* monoclinic Cu<sub>11</sub>Au<sub>7</sub>Si<sub>2</sub> [Cm]: r2SCAN meta-GGA decomposition energy (negative if stable) 36 meV/atom
* Ba6BiAl(BO3)6 [R-3], (3-2-12) face, against: Si: band alignment (HSE06, as a correction to r2SCAN+rVV10) (remark: about 0.6 eV less on a face of like energy) hole barrier height from Si (HSE06) 0.48 eV, HSE06 limiting injection barrier from Si 0.48 eV
* orthorhombic CaTe<sub>2</sub>O<sub>7</sub> [Imma]: HSE06 hybrid DFT calculated VBM–CBM gap 2.85 eV
* tetragonal Ni<sub>14</sub>CuZn<sub>5</sub>N<sub>4</sub> [P4/m]: r2SCAN meta-GGA modulus of rigidity 65 GPa, elastic modulus (E) 176 GPa
* orthorhombic Zn<sub>2</sub>Be<sub>3</sub>O<sub>5</sub> [Cmc2<sub>1</sub>]: r2SCAN+rVV10 V/N 8.5 Å^3/atom
* monoclinic Rb<sub>2</sub>SnTe<sub>3</sub> [C2/m]: r2SCAN+rVV10 V/N 43.5 Å^3/atom
* tetragonal NaBaAgSiO<sub>4</sub> [P-42c], (101) surface, slab: large: the study of adsorption in HSE06 (starting from r2SCAN's structures) CO adsorption energy (HSE06) -1.39 eV
* Al2SiO [R-3m], (11-26) surface: r2SCAN meta-GGA surface formation energy 0.47 J/m2